Within r²SCAN+rVV10, Ba$_6$PSe$_2$Cl$_3$ in C2/m, no. 12 is found to have a principal component of the electric field gradient at the phosphorus site of 0.86 ×10²¹ V/m², an EFG asymmetry parameter η at the P site of 0.01, a principal component of the electric field gradient at the selenium site of 2.55 ×10²¹ V/m² and an EFG asymmetry parameter η at the Se site of 0.05.
Within r2SCAN meta-GGA, YPd$_2$P$_2$ in I4/mmm, no. 139 is found to have a principal component of the electric field gradient at the yttrium site of -1.93 ×10²¹ V/m², an EFG asymmetry parameter η at the Y site of 0.00, a principal component of the electric field gradient at the phosphorus site of 5.19 ×10²¹ V/m² and an EFG asymmetry parameter η at the P site of 0.00.
Ag$_3$Bi$_3$GeS$_8$ in R-3m, no. 166 was studied in r2SCAN meta-GGA, where its principal component of the electric field gradient at the germanium site equals -0.72 ×10²¹ V/m², its EFG asymmetry parameter η at the Ge site equals 0.00, its magnitude of the Ge quadrupole coupling constant equals 3.40 MHz and its max. NQR freq. (Ge) equals 0.567 MHz.
Sr2MnIr3Ge4 in P-4m2 was studied in r2SCAN meta-GGA, where its principal component of the electric field gradient at the strontium site equals 2.22 ×10²¹ V/m², its EFG asymmetry parameter η at the Sr site equals 0.39, its magnitude of the Sr quadrupole coupling constant equals 16.4 MHz, its max. NQR freq. (Sr) equals 2.69 MHz, its principal component of the electric field gradient at the manganese site equals 3.18 ×10²¹ V/m² and its EFG asymmetry parameter η at the Mn site equals 0.00.
Within r²SCAN+rVV10, C$_{12}$H$_{16}$OSi in P2$_1$, no. 4 is found to have a principal component of the electric field gradient at the silicon site of 1.82 ×10²¹ V/m², an EFG asymmetry parameter η at the Si site of 0.53, a principal component of the electric field gradient at the oxygen site of -17.3 ×10²¹ V/m², an EFG asymmetry parameter η at the O site of 0.33, a magnitude of the O quadrupole coupling constant of 10.7 MHz and a max. NQR freq. (O) of 3.15 MHz.
Within r2SCAN meta-GGA, Bi$_6$O$_7$Cl$_3$F in Pnma, no. 62 is found to have a principal component of the electric field gradient at the fluorine site of 4.96 ×10²¹ V/m² and an EFG asymmetry parameter η at the F site of 0.25.
Fe2Ni8Pd in C2/m was studied in r2SCAN meta-GGA, where its principal component of the electric field gradient at the iron site equals -0.15 ×10²¹ V/m², its EFG asymmetry parameter η at the Fe site equals 0.02, its principal component of the electric field gradient at the palladium site equals -0.72 ×10²¹ V/m², its EFG asymmetry parameter η at the Pd site equals 0.21, its magnitude of the Pd quadrupole coupling constant equals 11.4 MHz and its max. NQR freq. (Pd) equals 3.40 MHz.
Within r2SCAN meta-GGA, Co5PdS8 in F-43m is found to have a principal component of the electric field gradient at the palladium site of 0.00 ×10²¹ V/m².
triclinic MnH2Br4 in P-1 was studied in r²SCAN+U+rVV10, where its principal component of the electric field gradient at the manganese site equals 3.47 ×10²¹ V/m², its EFG asymmetry parameter η at the Mn site equals 0.28, its magnitude of the Mn quadrupole coupling constant equals 27.7 MHz, its max. NQR freq. (Mn) equals 8.19 MHz, its principal component of the electric field gradient at the hydrogen site equals 1.46 ×10²¹ V/m² and its EFG asymmetry parameter η at the H site equals 0.03.
CaRu$_2$ in Cmcm, no. 63 was studied in r2SCAN meta-GGA, where its principal component of the electric field gradient at the calcium site equals 0.55 ×10²¹ V/m², its EFG asymmetry parameter η at the Ca site equals 0.12, its magnitude of the Ca quadrupole coupling constant equals 0.539 MHz and its max. NQR freq. (Ca) equals 0.115 MHz.
AgAl$_2$O$_2$(AsO$_4$) in C2/c, no. 15 was studied in r2SCAN meta-GGA, where its principal component of the electric field gradient at the arsenic site equals -0.78 ×10²¹ V/m², its EFG asymmetry parameter η at the As site equals 0.97, its magnitude of the As quadrupole coupling constant equals 5.85 MHz and its max. NQR freq. (As) equals 3.35 MHz.
Within r2SCAN meta-GGA, Ti$_3$Pd$_4$In in Pmma, no. 51 is found to have a principal component of the electric field gradient at the indium site of 2.25 ×10²¹ V/m², an EFG asymmetry parameter η at the In site of 0.68, a magnitude of the In quadrupole coupling constant of 42.1 MHz and a max. NQR freq. (In) of 6.74 MHz.
Within r2SCAN meta-GGA, Sc$_2$HfSe$_4$ in C2/m, no. 12 is found to have a principal component of the electric field gradient at the scandium site of -2.15 ×10²¹ V/m², an EFG asymmetry parameter η at the Sc site of 0.01, a magnitude of the Sc quadrupole coupling constant of 11.4 MHz, a max. NQR freq. (Sc) of 2.45 MHz, a principal component of the electric field gradient at the hafnium site of -19.5 ×10²¹ V/m² and an EFG asymmetry parameter η at the Hf site of 0.59.
Within r2SCAN meta-GGA, Y$_2$Sc$_3$Pd$_4$Si$_6$ in Immm, no. 71 is found to have a principal component of the electric field gradient at the yttrium site of -0.56 ×10²¹ V/m², an EFG asymmetry parameter η at the Y site of 0.64, a principal component of the electric field gradient at the palladium site of 7.92 ×10²¹ V/m², an EFG asymmetry parameter η at the Pd site of 0.52, a magnitude of the Pd quadrupole coupling constant of 126 MHz and a max. NQR freq. (Pd) of 36.2 MHz.
Within r²SCAN+rVV10, C$_{13}$H$_9$Fe$_2$NO$_6$S in P-1, no. 2 is found to have a principal component of the electric field gradient at the nitrogen site of -5.37 ×10²¹ V/m², an EFG asymmetry parameter η at the N site of 0.07, a magnitude of the N quadrupole coupling constant of 2.65 MHz, a max. NQR freq. (N) of 2.04 MHz, a principal component of the electric field gradient at the sulfur site of 14.8 ×10²¹ V/m² and an EFG asymmetry parameter η at the S site of 0.75.
Within r2SCAN meta-GGA, Ca$_5$Pd$_6$Si$_6$ in Im-3m, no. 229 is found to have a principal component of the electric field gradient at the palladium site of -7.65 ×10²¹ V/m², an EFG asymmetry parameter η at the Pd site of 0.00, a magnitude of the Pd quadrupole coupling constant of 122 MHz, a max. NQR freq. (Pd) of 36.6 MHz, a principal component of the electric field gradient at the silicon site of -1.34 ×10²¹ V/m² and an EFG asymmetry parameter η at the Si site of 0.00.
C2H2O4·2H2O in P21/c was studied in r²SCAN+rVV10, where its principal component of the electric field gradient at the carbon site equals 3.64 ×10²¹ V/m² and its EFG asymmetry parameter η at the C site equals 0.56.
Within r2SCAN meta-GGA, SrPtZn in Pnma, no. 62 is found to have a principal component of the electric field gradient at the strontium site of 2.22 ×10²¹ V/m², an EFG asymmetry parameter η at the Sr site of 0.63, a magnitude of the Sr quadrupole coupling constant of 16.4 MHz, a max. NQR freq. (Sr) of 2.64 MHz, a principal component of the electric field gradient at the zinc site of 2.99 ×10²¹ V/m² and an EFG asymmetry parameter η at the Zn site of 0.23.
Cs$_2$TlRuI$_6$ in R-3, no. 148 was studied in r²SCAN+rVV10, where its principal component of the electric field gradient at the ruthenium site equals 17.0 ×10²¹ V/m², its EFG asymmetry parameter η at the Ru site equals 0.16, its magnitude of the Ru quadrupole coupling constant equals 189 MHz, its max. NQR freq. (Ru) equals 56.4 MHz, its principal component of the electric field gradient at the iodine site equals 51.4 ×10²¹ V/m² and its EFG asymmetry parameter η at the I site equals 0.10.
MnPdCuAu in I-4m2, no. 119 was studied in r2SCAN meta-GGA, where its principal component of the electric field gradient at the manganese site equals -1.38 ×10²¹ V/m², its EFG asymmetry parameter η at the Mn site equals 0.00, its magnitude of the Mn quadrupole coupling constant equals 11.0 MHz, its max. NQR freq. (Mn) equals 3.30 MHz, its principal component of the electric field gradient at the palladium site equals 3.91 ×10²¹ V/m² and its EFG asymmetry parameter η at the Pd site equals 0.00.
Within r2SCAN meta-GGA, CaMgIrGe2 in I-4m2 is found to have a principal component of the electric field gradient at the calcium site of -0.55 ×10²¹ V/m², an EFG asymmetry parameter η at the Ca site of 0.00, a magnitude of the Ca quadrupole coupling constant of 0.542 MHz, a max. NQR freq. (Ca) of 0.116 MHz, a principal component of the electric field gradient at the magnesium site of 0.68 ×10²¹ V/m² and an EFG asymmetry parameter η at the Mg site of 0.00.
Within r2SCAN meta-GGA, La$_{12}$SnGe$_5$ in Immm, no. 71 is found to have a principal component of the electric field gradient at the tin site of 9.61 ×10²¹ V/m² and an EFG asymmetry parameter η at the Sn site of 0.38.
KAg$_2$SbSe$_4$ in I-42m, no. 121 was studied in r²SCAN+rVV10, where its principal component of the electric field gradient at the potassium site equals 0.34 ×10²¹ V/m², its EFG asymmetry parameter η at the K site equals 0.00, its magnitude of the K quadrupole coupling constant equals 0.498 MHz, its max. NQR freq. (K) equals 0.249 MHz, its principal component of the electric field gradient at the silver site equals 9.46 ×10²¹ V/m² and its EFG asymmetry parameter η at the Ag site equals 0.00.
Within r2SCAN meta-GGA, CaLa$_2$InC in P4/mmm, no. 123 is found to have a principal component of the electric field gradient at the carbon site of 0.24 ×10²¹ V/m² and an EFG asymmetry parameter η at the C site of 0.00.